Computed values

[r²SCAN] tetragonal Cu2AuSnSe4 (I-42m): real permittivity ε′ at 633 nm = 3.0, imaginary part of the dielectric function at 633 nm = 5.0
[r²SCAN] monoclinic Li6Sb2S7 (C2/m): real permittivity ε′ at 633 nm = 6.2, imaginary part of the dielectric function at 633 nm = 2.7
[r²SCAN] tetragonal SrGa2Al2 (I4/mmm): real permittivity ε′ at 633 nm = 16, imaginary part of the dielectric function at 633 nm = 26
[r²SCAN] orthorhombic TaW2Mo (Pmmm): real permittivity ε′ at 633 nm = -2.2, imaginary part of the dielectric function at 633 nm = 23
[r²SCAN] tetragonal Sr2Rh3ZnSb4 (P-4m2): real permittivity ε′ at 633 nm = -3.0, imaginary part of the dielectric function at 633 nm = 9.1
[r²SCAN] tetragonal Sr2Ag3Al4Sn (P-4m2): real permittivity ε′ at 633 nm = -2.7, imaginary part of the dielectric function at 633 nm = 23
[r²SCAN] tetragonal TiNbAl2 (P4/mmm): real permittivity ε′ at 633 nm = -1.7, imaginary part of the dielectric function at 633 nm = 15
[r²SCAN+rVV10] Y2TeSe (R3m): real permittivity ε′ at 633 nm = -6.7, imaginary part of the dielectric function at 633 nm = 9.0
[r²SCAN] Tm5S7 (C2/m): real permittivity ε′ at 633 nm = 4.2, imaginary part of the dielectric function at 633 nm = 1.6
[r²SCAN] orthorhombic FeNi2Cu (Pmmm): real permittivity ε′ at 633 nm = -6.2, imaginary part of the dielectric function at 633 nm = 23
[r²SCAN] orthorhombic Ni8AlAs2 (Immm): real permittivity ε′ at 633 nm = -7.1, imaginary part of the dielectric function at 633 nm = 17
[r²SCAN+rVV10] rhombohedral Sr3As (R-3m): real permittivity ε′ at 633 nm = 0.18, imaginary part of the dielectric function at 633 nm = 5.7
[r²SCAN] orthorhombic TiZnInGa (Pmmm): real permittivity ε′ at 633 nm = 11, imaginary part of the dielectric function at 633 nm = 27
[r²SCAN] orthorhombic CaNiPt (Imma): real permittivity ε′ at 633 nm = -6.3, imaginary part of the dielectric function at 633 nm = 16
[r²SCAN] tetragonal Zr2MnAl (P4/mmm): real permittivity ε′ at 633 nm = -8.8, imaginary part of the dielectric function at 633 nm = 20
[r²SCAN] orthorhombic CaPdGa2 (Cmcm): real permittivity ε′ at 633 nm = -4.9, imaginary part of the dielectric function at 633 nm = 15
[r²SCAN] CrFeNi2 (P4/mmm): real permittivity ε′ at 633 nm = -5.2, imaginary part of the dielectric function at 633 nm = 48
[r²SCAN] CaCoIrB2 (I-4m2): real permittivity ε′ at 633 nm = 2.2, imaginary part of the dielectric function at 633 nm = 12
[r²SCAN] Mg4Pd2PtAg (R-3m): real permittivity ε′ at 633 nm = -11, imaginary part of the dielectric function at 633 nm = 6.6
[r²SCAN] tetragonal Y4ZrPd15 (P4/mmm): real permittivity ε′ at 633 nm = 23, imaginary part of the dielectric function at 633 nm = 21
[r²SCAN] tetragonal La2RuRh3Sb4 (P-4m2): real permittivity ε′ at 633 nm = -0.05, imaginary part of the dielectric function at 633 nm = 17
[r²SCAN] tetragonal MgHfCo2 (P4/mmm): real permittivity ε′ at 633 nm = 2.3, imaginary part of the dielectric function at 633 nm = 21
[r²SCAN] tetragonal UPd2Ge2 (I4/mmm): real permittivity ε′ at 633 nm = 0.15, imaginary part of the dielectric function at 633 nm = 14
[r²SCAN] orthorhombic BaRuIn4 (Pmma): real permittivity ε′ at 633 nm = 0.55, imaginary part of the dielectric function at 633 nm = 22
[r²SCAN] tetragonal Na4PdPtH4 (P4/mmm): real permittivity ε′ at 633 nm = -5.0, imaginary part of the dielectric function at 633 nm = 8.9
[r²SCAN] Mo6AlSi (Pm-3): real permittivity ε′ at 633 nm = 4.9, imaginary part of the dielectric function at 633 nm = 33
[r²SCAN] tetragonal HfPd9Sn2 (P4/mmm): real permittivity ε′ at 633 nm = -0.78, imaginary part of the dielectric function at 633 nm = 30
[r²SCAN] Dy2PtAl6Si4 (R-3m): real permittivity ε′ at 633 nm = 7.6, imaginary part of the dielectric function at 633 nm = 25
[r²SCAN] monoclinic PtAu2Zn8 (C2/m): real permittivity ε′ at 633 nm = -17, imaginary part of the dielectric function at 633 nm = 14
[r²SCAN] monoclinic PdZnInGa (Cm): real permittivity ε′ at 633 nm = -13, imaginary part of the dielectric function at 633 nm = 27
[r²SCAN] cubic UNi4Sn (F-43m): real permittivity ε′ at 633 nm = 11, imaginary part of the dielectric function at 633 nm = 23
[r²SCAN] HfZrAgAu (P4mm): real permittivity ε′ at 633 nm = 8.8, imaginary part of the dielectric function at 633 nm = 21